## monoclinic manganese zinc nitride Mn₂ZnN (space group No. 12)
r²SCAN results
3d orbital population per Mn atom (occupied states): 5.5
occupied Mn 3d band center relative to the Fermi level: -3.46 eV
3d orbital population per Zn atom (occupied states): 10
occupied Zn 3d band center relative to the Fermi level: -7.81 eV
2p orbital population per N atom (occupied states): 4.4
occupied N 2p band center relative to the Fermi level: -5.73 eV

## orthorhombic YMg₁₄Cu intermetallic (space group No. 38)
r²SCAN results
4d orbital population per Y atom (occupied states): 3.0
occupied Y 4d band center relative to the Fermi level: -1.34 eV
3d orbital population per Cu atom (occupied states): 9.8
occupied Cu 3d band center relative to the Fermi level: -2.89 eV

## Pd2IrSe6 (space group C2/m)
r²SCAN+rVV10 results
Fermi-level DOS projected onto Pd 4d orbitals (per eV per Pd atom): 0.098
Fermi-level DOS projected onto Ir 5d orbitals (per eV per Ir atom): 0.31
Fermi-level DOS projected onto Se 4p orbitals (per eV per Se atom): 0.25

## tetragonal YLaSbO₂ (space group No. 107)
r²SCAN results
incompressibility: 73 GPa

## orthorhombic PdCu₅Al₂ intermetallic (space group No. 55)
r²SCAN results
Fermi-level DOS projected onto Pd 4d orbitals (per eV per Pd atom): 0.26
Fermi-level DOS projected onto Cu 3d orbitals (per eV per Cu atom): 0.11
Fermi-level DOS projected onto Al 3p orbitals (per eV per Al atom): 0.55

## orthorhombic francium palladium antimonide FrPd₂Sb (space group No. 59)
r²SCAN+rVV10 results
interband part of Im ε(ω) at a photon energy of 0.5 eV: 8.5
interband part of Im ε(ω) at a photon energy of 0.75 eV: 11
interband part of Im ε(ω) at a photon energy of 1 eV: 14
interband part of Im ε(ω) at a photon energy of 1.25 eV: 9.2
interband part of Im ε(ω) at a photon energy of 1.5 eV: 5.2
interband part of Im ε(ω) at a photon energy of 2 eV: 4.9

## La2LuS3 (space group P-3m1)
r²SCAN results
mean atomic volume: 23.3 Å^3/atom

## orthorhombic zirconium indium nitride Zr₃InN (space group No. 47)
r²SCAN results
Zr–N nearest-neighbor distance: 2.19 Å
Zr–In nearest-neighbor distance: 3.20 Å

## monoclinic bismuth copper sulfide Bi₅CuS₈ (space group No. 5)
r²SCAN results
pressure derivative of the band gap: -19.2 meV/GPa
calculated slope of E_g versus the natural logarithm of volume: 0.83 eV
calculated hydrostatic deformation potential of the lowest direct gap (dE/d ln V): 1.33 eV
incompressibility K: 43.4 GPa

## hexagonal GdMg₂Cu₉ intermetallic (space group No. 194)
r²SCAN results
first-neighbor distance r(Cu–Cu): 2.45 Å
Gd–Cu nearest-neighbor distance: 2.87 Å
Mg–Cu nearest-neighbor distance: 2.87 Å

## C7H7MgNO6 (space group C2/c)
r²SCAN+rVV10 results
m_e* at 5° from c: 2.6 mₑ
m_e* at 5° from the (100) plane normal: 4.3 mₑ
m_e*[010]: 4.8 mₑ

## Ca2CuZn4Ga3 (space group P-4m2)
r²SCAN results
interband part of Im ε(ω) at a photon energy of 0.5 eV: 89
interband part of Im ε(ω) at a photon energy of 0.75 eV: 39
interband part of Im ε(ω) at a photon energy of 1 eV: 24
interband part of Im ε(ω) at a photon energy of 1.25 eV: 16
interband part of Im ε(ω) at a photon energy of 1.5 eV: 17
interband part of Im ε(ω) at a photon energy of 2 eV: 13

## Cs3Tl(SeO3)2 (space group P-3m1)
r²SCAN results
electron effective mass m_n* (density of states): 1.2 mₑ
effective conduction band density of states (300 K): 3.2e+19 per cm³
CB1–CB2 separation: 0.00 eV
hole mass: 0.86 mₑ
hole DOS mass m_dh: 0.83 mₑ
300 K effective density of valence-band states N_V: 1.9e+19 per cm³

## Rb3UPu2S6 (space group C2/m)
r²SCAN+rVV10 results
electron effective mass m_n* (density of states): 5.2 mₑ
effective conduction band density of states (300 K): 3e+20 per cm³
energy offset of the next same-spin conduction band: 0.05 eV
energy separation to the opposite-spin conduction band minimum: 0.73 eV
hole mass: 4.5 mₑ
hole DOS mass m_dh: 7.2 mₑ

## orthorhombic copper gold antimonide Cu₆Au₅Sb (space group No. 71)
r²SCAN results
5p orbital population per Sb atom (occupied states): 3.8
occupied Sb 5p band center relative to the Fermi level: -4.46 eV

## trigonal RbK₅Bi₂ intermetallic (space group No. 156)
r²SCAN+rVV10 shifted to the HSE06 gap results
long-wavelength index of refraction: 2.80
high-frequency dielectric constant ε_∞: 7.84
optical constant n at 589 nm: 2.79
birefringence in the long-wavelength limit: 0.189
birefringence Δn at 589 nm: 0.495
photon energy at which the direct absorption coefficient reaches 1 μm⁻¹: 0.63 eV